With r2SCAN, we obtain for Ti3Rh2 in P4/mmm a density of states at the Fermi level of 0.92 per eV per atom.